Calculated properties

formula	space group	system	theory	remark	result
Pt3In2	P63/mmc, #194	-	r2SCAN	-	vibrational free energy (50 K) 21 meV/atom; vibrational free energy (100 K) 15 meV/atom; vibrational free energy (200 K) -12 meV/atom; vibrational free energy (298 K) -50 meV/atom; vibrational free energy (600 K) -210 meV/atom; vibrational free energy (1000 K) -483 meV/atom
BaPd2P4	I4/mmm, #139	free carriers (electrons)	HSE06 with spin–orbit coupling	-	highest power factor over relaxation time (300 K) 0.74 ×10¹⁰ W/(m K² s); highest power factor over relaxation time (600 K) 1.1 ×10¹⁰ W/(m K² s); highest power factor over relaxation time (900 K) 1.2 ×10¹⁰ W/(m K² s)
BiInS2	R-3m, #166	-	r2SCAN+rVV10	may be too low, without LO-TO splitting	highest phonon frequency 229 cm-1
InSbSe4	P2/m, #10	-	HSE06 with spin–orbit coupling	-	undoped conductivity over relaxation time (300 K) 0.27 ×10¹⁸ per Ω m s; undoped conductivity over relaxation time (600 K) 2.0 ×10¹⁸ per Ω m s; undoped conductivity over relaxation time (900 K) 4.9 ×10¹⁸ per Ω m s